Calculated properties

At the rev-vdW-DF2 level, NiCp(NO) adsorbed on Al/Ni-terminated NiAl(110) precovered with 10.7 H per nm² (0.94 nm² cell) (remark: the layer rearranges into a higher form than its reference, and a lower one may exist) shows a shortest bond from adsorbate Ni to surface Al of 2.50 Å, a shortest bond from adsorbate Ni to surface Ni of 2.54 Å, a shortest bond from adsorbate N to surface Al of 1.86 Å, a shortest bond from adsorbate N to surface Ni of 1.90 Å, a shortest bond from adsorbate O to surface Al of 1.84 Å and a longest Ni-C bond length within the adsorbate of 2.16 Å.